dried non-crystalline SiO₂ with strained, surface-exposed Si and free OH at an areal density of 1.4 nm⁻², C atom (in C5H5; bonded to H and 2 C, and to Si of the surface) of reacted MgCp2 (split into C5H5Mg (on O) and C5H5 (on Si)), coverage 0.69 per nm² | r2SCAN+rVV10 (remark: one small patch, and a learned potential made the glass; the surface is metastable, as it has a lower form; other products may be lower) | bond length C-H: 1.10 Å | bond length C-C: 1.48 Å | bond length C-Si (to the surface): 1.87 Å | height above the adsorbate-free surface's top heavy atom: 0.1 Å
bare W(110), MoCl5 adsorbed on a full inhibitor layer of dichlorodimethylsilane (bound by SiMe2Cl2 → SiC2H6* + 2 Cl*; 2.0 per nm²), 1.48 nm² cell | optB88-vdW//r2SCAN+rVV10 (remark: not checked against measurements; the inhibitors move aside, over an unknown barrier) | molecular adsorption energy (negative if bound): -2.35 eV
gaseous ZrCl2(NMe2)⁻, singlet, anion of: dichloro(dimethylamido)zirconium | r2SCAN-D4//ωB97X-D3(BJ) | electronic energy of the triplet relative to the singlet: 0.05 eV
melt-quenched amorphous InGaZnO₄ (quench rate 270 K/ps), O atom (bonded to 1 In and 2 Ga; 2.46 Å from the defect) at interstitial H (charge -1; as H on metal; nearest metals Ga at 1.7 Å, In at 2.3 Å, Ga at 2.5 Å, Ga at 2.6 Å and Zn at 3.1 Å) | HSE06 on r2SCAN geometries (remark: such values missed their lab check; a learned potential made the glass; usually not the lowest form at this charge) | quadrupole coupling C_Q of ¹⁷O: 6.34 MHz
regular indium-oxygen bond near the interface of amorphous Al₂O₃ on amorphous InGaZnO₄, 2.0 Å into the amorphous InGaZnO4 from interface 1, total charge 0, reaction: among the atoms of In-O + HF, a step that breaks In-O, In-O, In-O, In-O, Zn-O, O-Al and O-H and forms In-O, In-O, In-F, In-O, O-Al, O-Al and O-H | HISS + transition-state theory with a kT/h prefactor (remark: one path at one site in one model; a more direct path may be much lower; may include a change elsewhere in the stack; not checked against measurements) | log10 of the zero-point-corrected forward rate per second (at 125 °C): 2.2 | log10 of the zero-point-corrected forward rate per second (at 400 °C): 6.8 | log10 of the zero-point-corrected reverse rate per second (at 125 °C): -7.2 | log10 of the zero-point-corrected reverse rate per second (at 400 °C): 1.3
Ni(CH₂CHCH₂)₂(g) + Si₂H₆(g) → NiSi₂(s) + 2 CH₃CHCH₂(g) + 2 H₂(g) | rev-vdW-DF2 (remark: this method missed its lab check, putting depositions too far uphill) | electronic reaction energy: -3.20 eV | reaction free energy with each gas at 1 bar (200 °C): -4.26 eV | reaction free energy with each gas at 1 bar (300 °C): -4.50 eV | reaction free energy with each gas at 1 bar (400 °C): -4.73 eV
Cl/Si(001)-(2×1), reaction Ge2H6(g) + Cl* → GeH3* + GeH3Cl(g) (exchange with a surface group; the two bonds swap partners) at a surface Si atom, 2.36 nm² cell | ωB97M-V//r2SCAN+rVV10 (remark: not checked against measurements; includes a rearrangement after desorption; other bonds change too; the product isn't quite the equation's) | desorption energy of the gaseous product: 0.04 eV
amorphous Ta₂O₅ with 4.7 OH per 100 Å² of surface, reaction Ru(tmm)(CO)3 → Ru(tmm)(CO)2* + CO (Ru(tmm)(CO)3 = tricarbonyl(trimethylenemethane)ruthenium) at a full inhibitor layer of trimethoxy(propyl)silane (bound by Si(nPr)(OMe)3 + H* → SiC5H13O2* + CH4O; 1.6 per nm²), less one molecule per cell,, 1.27 nm² cell, gas at 10 Pa | transition-state theory on r2SCAN+rVV10 (remark: not checked against measurements; an unconfirmed saddle; one patch of a glass that a learned potential made; the slab has a lower form; with estimated vibrations) | log10 of the net rate per site in s⁻¹, ignoring competing reactions (150 °C): -12.5 | log10 of the net rate per site in s⁻¹, ignoring competing reactions (250 °C): -10.3 | log10 of the net rate per site in s⁻¹, ignoring competing reactions (350 °C): -8.7
2×1-reconstructed Si₀.₅Ge₀.₅(100) surface, one H per dimer atom, etch step (*Ge)(*GeH)(*Si)SiF + HF(g) + H2O(g) → (*Ge)(*Si)SiF2 + *GeH2 + H2O(g) (HF breaking the Si-Ge dimer bond, with H2O as the proton's relay), at a site where one Si atom starts bonded to F at 1.61, Si at 2.36, Ge at 2.39, Ge at 2.45 Å, 1.22 nm² cell | r2SCAN+rVV10 (remark: one random arrangement of the alloy; the saddle covers only a later part of the step) | zero-point correction to the activation barrier (from the adsorbed state): -0.04 eV | zero-point correction to the transition-state energy (relative to the separated reactants): 0.13 eV
fcc aluminum, diffusion of the Sn_Al-Va_Al complex, path: the lowest for long-range travel | RPBE (remark: the same calculation in PBEsol missed its lab check) | migration volume (positive if pressure raises the barrier): 4.0 Å³ | slope of the migration barrier with tensile biaxial strain in the (111) plane (minimum over orientations): -29 meV/% | slope of the migration barrier with tensile biaxial strain in the (111) plane (maximum over orientations): -12 meV/% | slope of the migration barrier with tensile strain under uniaxial stress along [100] (minimum over orientations): -42 meV/% | slope of the migration barrier with tensile strain under uniaxial stress along [100] (maximum over orientations): 21 meV/%
wurtzite beryllium oxide, Zn substituting for Be (Zn_Be), charge -2, no free-carrier scattering, averaged over directions | r2SCAN + T-matrix and Boltzmann transport (remark: this method missed its lab check on dopants that give free carriers; the defect's scattering is probably a little low) | threshold defect concentration (lowering the lattice thermal conductivity at 300 K by 10%): 3.2e+18 cm⁻³ | threshold defect concentration (lowering the lattice thermal conductivity at 300 K by 50%): 3.5e+19 cm⁻³
the reaction Rh(MeCp)(chd)* → Rh(chd)* + (MeCp)* on Rh(111), chd: 1,3-cyclohexadiene | RPBE//rev-vdW-DF2 (remark: this method puts whole depositions too far uphill) | reaction energy (each species adsorbed separately): -1.68 eV
4H-silicon carbide in #186, complex formed by Cl substituting for C and a H interstitial (Cl_C–Hᵢ), 4H polytype, charge 0, Cs symmetry, local vibrational mode: the highest of 3, mainly a stretch of Si-H | DFT (r2SCAN) | share of the mode's kinetic energy (on the defect's H): 0.98 | angle of the motion from the c axis (for the defect's H): 0 degrees
an interstitial O2 molecule in amorphous In-Zn oxide (In:Zn = 2:1), at a site beside a void where it rests at charge 0 as a triplet O2 molecule, with O bonded to Zn at 2.18 Å, In at 2.62 Å, and O bonded to In at 2.59 Å | HISS (remark: a learned potential made the glass; not checked against measurements, and a related check on crystals missed; one site in one model; includes a lasting rearrangement of the glass) | transition level below conduction band (0/-1): 1.60 eV | transition level below conduction band (-1/-2): 0.40 eV
clean Co(0001), surface Co atom (bonded to 9 Co; level with the surface's top heavy atom; one of 16 alike) | PBEsol ΔSCF on r2SCAN+rVV10 geometries (remark: its calibration, in a metal, may not carry over; about the mean of a spin-split line) | core-level Co 2p3/2 binding energy (from the Fermi level, calibrated to one measured line): 778.17 eV
interstitial H in non-crystalline In-Ga oxide of metal ratio In:Ga = 3:1, 180-atom sample no. 7 | r2SCAN + transition-state theory (remark: a learned potential made the glass; the activation energy is too high, to judge by measurements) | log10 of the defect's diffusivity in cm²/s (charge +1, at 100 °C): -16.3 | log10 of the defect's diffusivity in cm²/s (charge +1, at 200 °C): -13.2 | log10 of the defect's diffusivity in cm²/s (charge +1, at 300 °C): -11.1 | log10 of the defect's diffusivity in cm²/s (charge +1, at 400 °C): -9.6